DFT results

[r²SCAN+rVV10] an NbOI2-type monolayer of TiOI2, in a form that is antipolar, with alternate rows of cells reversed, on the polar form's lattice (remark: not checked against measurements): energy change on going from the polar form to this one = 1.3 meV per 8-atom cell
[DFT (PBEsol)] single-layer NbOI2 with the NbOI2 structure, at -2% strain along the halogen-bridged axis with the other axis held, in a form with no polar shift, on the polar form's lattice (remark: not checked against measurements): energy change on going from the polar form to this one = 0.62 meV per 8-atom cell
[DFT (r2SCAN)] single layer of NbOI2-type TaOF2, PE phase, fixed FE cell (remark: not checked against measurements; it has no polar well): energy change on going from the polar form to this one = 0.0 meV per 8-atom cell